DFT results

Calculations on LaTeF in No. 187 with TASK yield a conduction-band effective mass of 0.36 m₀.

With DFT-LDA, we obtain for Ba$_3$SeTe$_2$ in No. 71 (remark: doubtful) a conduction-band effective mass of 0.37 m₀.

Calculations on SnZnCdO$_4$ in No. 74 with r2SCAN meta-GGA yield a conduction-band effective mass of 0.22 m₀.

With r2SCAN meta-GGA, we obtain for AgSr$_2$LiP$_2$ in No. 187 a conduction-band effective mass of 0.42 m₀.